Calculated properties

formula; system; theory; remark; (+4/+3) charge transition level above the VBM of amorphous In2O3 [eV]; (+2/0) charge transition level above the VBM of amorphous In2O3 [eV]; (+1/-1) charge transition level above the VBM of amorphous In2O3 [eV]
Cu on In's site near the interface of amorphous HfO2 on amorphous In2O3; 3.2 Å into the amorphous In2O3 from interface 1; HISS; "one site in one model; the glass itself may hold the carrier; includes a wider rearrangement of the stack; involves a charge at which the stack's own anions bond to each other"; 0.78; 2.03; 2.00